Calculated properties

Within r2SCAN+D4, carbon tetrachloride (CCl4) (space group No. 14) is found to have a magnetic moment of 0.00 μB per atom.

CeZnSi (space group No. 194) was studied in r²SCAN, where its shear modulus equals 62 GPa and its Young's modulus equals 145 GPa.

RbNaSiF6 (space group No. 131) was studied in HSE, where its theoretical band gap equals 9.53 eV.

PtO2 (space group P-3m1) (no spin) was studied in GGA-PBE, where its volume equals 14.7 Å³ per atom.